DFT results

Task: estimate the B3PW91 result for AlGaAsSb (Cc, #9) (remark: doubtful: it includes the strain energy of another functional's geometry).
Answer: E_mix (ref. Al₂AsSb and Ga₂AsSb, both I4̄2d) 2.900 meV/atom